Compound	System	Theory	Remark	Result
amorphous SiO2 with a surface OH density of 4.1 nm⁻²	those unreacted O-H bonds that were held in place (3 per cell) around the step O-H* + O-Hf(NEtMe)3* → (O)2Hf(NEtMe)2* + HNEtMe (earlier: Hf(NEtMe)4 binds at O-H and loses NEtMe as HNEtMe), cell area 1.5 nm²	finite-field PBEsol	not checked against measurements; one small patch, and a learned potential made the glass; the product may have lower forms; each bond is taken as a local mode	summed infrared intensity of their stretches (after the step, field normal to the surface) 28 km/mol
hydrogen-terminated germanium (100)-(2×1) with one hydrogen atom at each end of every dimer	those unreacted Ge-H bonds that were held in place (5 per cell) around the step Ge-H* + MoO2Cl2 → Ge-MoO2Cl* + HCl, cell area 1.3 nm²	finite-field PBEsol	not checked against measurements; the product may have lower forms; each bond is taken as a local mode	summed infrared intensity of their stretches (after the step, field normal to the surface) 58 km/mol
Si(110) surface with all other sites capped by H	those unreacted Si-H bonds that were held in place (9 per cell) around the step B2H6(g) → BH3* + BH3(g) (at two bonded surface atoms (bare Ge and bare Ge)), cell area 1.3 nm²	finite-field PBEsol	not checked against measurements; each bond is taken as a local mode	summed infrared intensity of their stretches (before the step, field normal to the surface) 65 km/mol
hydroxylated h-La2O3(0001) slab carrying 10.0 OH groups per nm²	those unreacted O-H bonds that were held in place (7 per cell) around the step O-HfCl3* + H2O → O-HfCl2(OH)* + HCl (earlier: HfCl4 binds at O-H and loses Cl as HCl), cell area 1.2 nm²	finite-field PBEsol	not checked against measurements; one of several forms of this termination; each bond is taken as a local mode	summed infrared intensity of their stretches (before the step, field normal to the surface) 110 km/mol
AlN(10-10) slab with a single H adsorbed on every top-layer N and a single OH on every top-layer Al	those unreacted O-H bonds that were held in place (3 per cell) around the step O-H* + SiMe3(NMe2) → O-SiMe3* + HNMe2, cell area 0.9 nm²	finite-field PBEsol	not checked against measurements; the product may have lower forms; each bond is taken as a local mode	summed infrared intensity of their stretches (after the step, field normal to the surface) 21 km/mol
hydroxylated (-111)-oriented monoclinic HfO2 surface with 2.3 × 10¹⁴ terminal and 2.3 × 10¹⁴ bridging OH per cm²	those unreacted O-H bonds that were held in place (4 per cell) around the step O-H* + GaEt3 → O-GaEt2* + C2H6, cell area 1.3 nm²	finite-field PBEsol	not checked against measurements; the product may have lower forms; each bond is taken as a local mode	summed infrared intensity of their stretches (after the step, field normal to the surface) 73 km/mol
hydroxylated alpha-Al2O3 (0001) carrying 15.3 × 10¹⁴ bridging OH/cm²	those unreacted O-H bonds that were held in place (17 per cell) around the step O-H* + SiPh(OMe)3 → O-SiPh(OMe)2* + MeOH, cell area 1.4 nm²	finite-field PBEsol	not checked against measurements; the product may have lower forms; each bond is taken as a local mode	summed infrared intensity of their stretches (after the step, field normal to the surface) 82 km/mol